Simulation summary

With HSE06 hybrid DFT, we obtain for α-lithium hexahydroaluminate (temperature: 300) a c-axis lattice thermal conductivity at room temperature from the Boltzmann transport equation with HSE06 of 6.20 W/(m·K). Calculations on Mg$_{2}$Rb$_{2}$Si$_{2}$O$_{7}$ (space group P$\bar{3}$1m) with r2SCAN meta-GGA yield an E$_{f}$ of -2.7 eV atom⁻¹. With Boltzmann equation in r²SCAN, we obtain for Hg$_{2}$GeSe$_{4}$ (space group I$\bar{4}$2m) a wave-like tunneling fraction of the lattice thermal conductivity at room temperature from the Boltzmann transport equation with r2SCAN of 10.67 %, a κ$_{L}$,max/κ$_{L}$,min at room temperature (r2SCAN, BTE) of 1.09, a minimum principal component of κ$_{ph}$(300 K) from the BTE at the r²SCAN level of 0.71 W/(m·K), a r2SCAN Boltzmann-equation mean phonon linewidth relative to frequency at room temperature of 5.81 % and a κ$_{l}$,avg at room temperature (r²SCAN) of 0.734 W/(m·K). Experimentally, LaNi5 (phase not stated) has a work function of 3.47 eV (1200 to 1450 K, thermionic, at maximum emission current, thermionic emission). With r2SCAN meta-GGA, we obtain for the (11-21) surface of CaCu5-type LaNi5 (space group P6/mmm) a work function φ of 3.7 eV. With a thermal average over PBEsol's bands (fitted to HSE06's), we obtain for ilmenite sodium niobium oxide a hole transport effective mass m*$_{σ}$ from HSE06 bands of 3.639 m_e. With r2SCAN meta-GGA, we obtain for clinobarylite (Be$_{2}$BaSi$_{2}$O$_{7}$) an E$_{f}$ of -3.2 eV atom⁻¹. With r2SCAN meta-GGA, we obtain for GaTaBr8 (space group Cmcm) a D$_{calc}$ of 4.22 g/cm^3, a formation energy with respect to competing phases of -2 meV atom⁻¹ and a cohesive energy of 3.17 eV atom⁻¹. Calculations on Sc$_{5}$SbTe$_{4}$ (space group I4/m) with vdW-DF3-opt2 yield an atomic volume of 25 A^3/atom. With Boltzmann equation in r²SCAN, we obtain for Ga$_{2}$ZnGeN$_{4}$ (space group I$\bar{4}$2m) a wave-like tunneling fraction of the lattice thermal conductivity at room temperature from the Boltzmann transport equation with r2SCAN of 0.22 %, a κ$_{L}$,max/κ$_{L}$,min at room temperature (r2SCAN, BTE) of 1.05, a minimum principal component of κ$_{ph}$(300 K) from the BTE at the r²SCAN level of 84.70 W/(m·K), a r2SCAN Boltzmann-equation mean phonon linewidth relative to frequency at room temperature of 0.39 % and a directionally averaged lattice thermal conductivity κ$_{L}$ at room temperature from the r2SCAN phonon BTE of 86.00 W/(m·K). Calculations on inverse spinel NFO (space group Imma) with derived from displacements and Berry phases for the dielectric response (r²SCAN+U) yield a lowest IR-active phonon frequency of 151 cm-1. Calculations on rhombohedral BFO (space group R3c) with Meep, on r²SCAN with the gap of HSE06 yield a wire-grid PER at 248 nm of 25.5 dB and an optical transmission through the wire-grid polarizer (WGP) at 248 nm of 42 %. With r2SCAN meta-GGA, we obtain for CuHoGe (space group P6$_{3}$mc) a ρ(300 K) of 35 μΩ-cm.